Computed values

Calculations on RbPbClF2 (#63) with r2SCAN yield an electron density-of-states effective mass of 1.9 m₀, a 300 K effective density of conduction-band states NC of 6.7e+19 cm⁻³, an energy offset of the second conduction band from the first of 0.74 eV, an effective hole mass of 12 m₀, a hole DOS mass mdh of 21 m₀ and a hole effective density of states (Nv) at 300 K of 2.4e+21 cm⁻³.